Calculated properties

Within RPBE//rev-vdW-DF2, the reaction Ru(cymene)(chd)* + O* → Ru(cymene)* + cyclo[CH(O)CH2CH2CHCHCH]* on Ru(10-15) precovered with 5.9 O per nm² (1.69 nm² cell, chd: 1,3-cyclohexadiene, cymene: p-cymene) (remark: the layer rearranges into a higher form than its reference, and a lower one may exist; an adsorbate's ring lies on the surface, and has nearly left its metal; an adsorbed state may be short-lived; it may split as it lands; the barrier may be far too high, as the path may not begin at the reactant's lowest pose; the search may have missed a lower arrangement of the layer; a lower path, on which other bonds change too, may exist; an earlier saddle may be higher) is found to have an activation barrier with respect to the separately adsorbed reactants of 0.84 eV.
Within ωB97M-V/SMD//B3LYP-D4 with 12 explicit outer waters and a learned potential's vibrations, the aqueous conversion of [Ba(C3H3O4)(H2O)8]⁺ (tricapped trigonal prismatic, singlet, ligand bound by 1 carboxyl O, protonated at carboxyl O) to [Ba(C3H3O4)(H2O)6]⁺ (dodecahedral, singlet, ligand bound by 2 carboxyl O, protonated at carboxyl O) (balanced by liquid water; ligand, in any protonation state: malonate) (remark: not checked against measurements; unsure by about 10 kJ/mol) is found to have a standard Gibbs energy difference (products − reactants) at 25 °C of 8.0 kJ/mol.
Within RPBE ΔSCF on r2SCAN+rVV10 geometries, a Ti atom (bonded to 4 O, and to 2 Ni of the surface) of intact adsorbed Ti(OMe)4 on pristine NiSi(010) in the Pnma setting with b as the smallest lattice parameter (coverage = 0.89/nm2) (remark: its lab check passed, but had no case like this; the thin slab distorts; the surface is metastable, as it has a lower form; partly dissociated, with a bond stretched by over 18%; its calibration, in a metal, may not carry over; less sure for a transition metal in a compound) is found to have an E_B(Ti 2p3/2) (E_F = 0, calibrated to one experimental line) of 455.40 eV.
polar orthorhombic (Pca21) HfO2 with Ca on 6.25% of the cation sites and W on 6.25% of the cation sites (stress-free, one quasi-random Hf28Ca2W2O64 cell, single domain, axis 1 the long one and 3 along the polarization as counted from fluorite) was studied in DFT-PBEsol (remark: not checked against measurements), where its piezoelectric modulus e33 equals -1.38 C m⁻², its piezoelectric modulus e31 equals -1.84 C m⁻², its piezoelectric modulus e32 equals -1.43 C m⁻², its piezoelectric modulus e15 equals -0.24 C m⁻² and its piezoelectric modulus e24 equals 0.69 C m⁻².
Within DFT-PBEsol, the Oᵢ defect in tetragonal Pt₂Si (platinum silicide) in I4/mmm, #139 (remark: not checked against measurements) is found to have a ΔE_f relative to the most stable O site (Pt-rich limit set by E_f = 0 for a native defect) of 0.34 eV.
A Zn atom (bonded to 4 O at 1.91 to 2.04 Å) in In-Zn-O in the amorphous phase (In:Zn at. ratio 5:1) (quenched, defect-free, sample ID 4) was studied in LAK on r2SCAN geometries (remark: such values missed their lab check; a learned potential made the glass), where its ⁶⁷Zn quadrupolar coupling constant C_Q equals 29.6 MHz.
Within DFT-r2SCAN, an O atom (bonded to 3 Ga; to 2 Ga without the defect; 2.85 Å from the defect) at interstitial H (charge -1; as a hydroxyl; nearest metals Ga at 2.4 Å, Ga at 2.6 Å, Ga at 2.7 Å, Zn at 3.0 Å and Ga at 3.2 Å) in Ga-Zn-O in the amorphous phase (Ga:Zn at. ratio 5:1) (remark: such values missed their lab check; a learned potential made the glass; metals trap two of the electrons) is found to have a C_Q(¹⁷O) of 5.30 MHz and an EFG asymmetry parameter η of 0.41.
the reaction AlH2(hfac)* → AlH2* + hfac* on Al/Cu-terminated η2-CuAl(001) (axes b < c < a) (hfac: hexafluoroacetylacetonate) was studied in r2SCAN+rVV10//rev-vdW-DF2 (remark: this method puts whole depositions too far uphill), where its reaction energy relative to isolated adsorbed species, without coadsorbate interactions equals 0.94 eV.
the aqueous-phase hydrolysis of the Ti-O linkage by water in the Ti(OH)₃-OTi(OH)₃ cluster representing TiO₂ (hydrolysis in pure H₂O, 2 explicit waters in addition to the reactants) was studied in PBE0-D3(BJ)/SMD//B3LYP-D4 (remark: this method missed its lab check; the metal has fewer neighbors than in many solids, so may react far more easily than its film; the metal may hold too few waters; ωB97M-V's barriers on metals are below measured ones; forms with a further bridge, which can be much lower, were left out), where its Gibbs free energy barrier at 25 °C (largest rise from the reactants or any preceding minimum) equals 52.0 kJ/mol and its log10 of the Eyring rate constant per bond (s⁻¹) in pure water at 25 °C equals 3.7.
the reaction Co(CO)3(NO)* → Co(CO)2(NO)* + CO* on Al/Co-terminated CoAl(110) precovered with 4.4 CO per nm² (0.91 nm² cell) was studied in rev-vdW-DF2 (remark: this method missed its lab check on clean surfaces' barriers; no saddle was found on the path), where its ΔE_max of the proposed path vs. adsorbed reactant equals 0.01 eV, its apparent activation energy along the proposed path, relative to the reactant in the gas phase equals -2.61 eV and its gas-referenced peak energy of the proposed pathway relative to that on the bare surface equals 0.08 eV.
Within binary-encounter-Bethe (BEB) theory on G0W0 levels//ωB97X-D3(BJ), gaseous GaMe(OMe)2 (name: dimethoxo(methyl)gallium) (remark: not checked against measurements) is found to have a total electron-impact ionization cross section Q_ion(12 eV) of 0.497 Å², a total electron-impact ionization cross section Q_ion(15 eV) of 1.76 Å², a total electron-impact ionization cross section Q_ion(20 eV) of 5.12 Å², a total electron-impact ionization cross section Q_ion(30 eV) of 10.1 Å², a total electron-impact ionization cross section Q_ion(50 eV) of 14.5 Å² and a total electron-impact ionization cross section Q_ion(70 eV) of 15.8 Å².
Within r2SCAN on HSE06 geometries, the Zn_{In}–Fᵢ center in bixbyite In₂O₃ in Ia3̄, #206 (charge -1, spin 1/2, on the In site with 6 O at a mean 2.18 Å, about C1 symmetry, nucleus: In with 1 F at 2.15 Å and 6 O at 2.15 to 2.28 Å, 2.2 Å from the atom with the most spin) is found to have a ¹¹⁵In nuclear quadrupole coupling constant of -95.3 MHz and a spin-up minus spin-down electron count in the atom's Voronoi cell of -0.004 electrons.
The N_{O}–Si_{Ga} center in monoclinic InGaZnO₄ (indium gallium zinc oxide) in P2/m, #10 (no cation disorder, O site with first shell of 2 Ga + 2 Zn at mean distance 2.03 Å, net spin moment 1 μB in charge state +1 and 0 μB in charge state 0) was studied in HSE06 + one-dimensional multiphonon theory (remark: near or past the s-wave limit, so it only shows fast capture; such values missed their lab check badly, and real capture can be far faster), where its direct nonradiative multiphonon hole capture cross section at T = 450 K, initial charge state 0 equals 7.5e-15 cm².
t-phase ZrO₂ (P42/nmc) with 12.5% Sc (cation-site basis) and 3.12% compensating O vacancies (O-site basis) (in-plane lattice fixed to the polar phase's (111) plane at +2% biaxial strain, most stable orientation of this phase, one Zr₂₈Sc₄O₆₂ special quasirandom structure) was studied in r2SCAN+rVV10 (remark: the tetragonal cell is distorted, and is tetragonal only on average), where its volume/cation equals 33.98 Å³ and its mean of the two in-plane normal stresses (positive in tension) equals 3.5 GPa.
Er on Hf's site in HfZrO4 in P21 (an ordered alloy) was studied in DFT-HSE06 (remark: the host's gap may be too narrow; not checked against measurements; 4f levels left out), where its transition level ε(+/-) measured from the VBM equals 0.81 eV and its transition level ε(+/-) measured down from the CBM equals 4.92 eV.
a Si dangling bond (backed by two O and one Si) with added S near the interface of SiO2 on Si(001) (model 2) (0.9 Å into the amorphous SiO2 from interface 1) was studied in DFT-HSE06 (remark: one site in one model; shallow levels aren't counted; a lower structure may be missing; the passivant also bonds to other atoms; includes a wider rearrangement of the stack; its rebonding leaves an atom further out short of a bond), where its thermodynamically stable charge state with the Fermi level at the Si valence band maximum equals 0.00 e and its most stable charge state for a Fermi level at the Si conduction-band edge equals -1 e.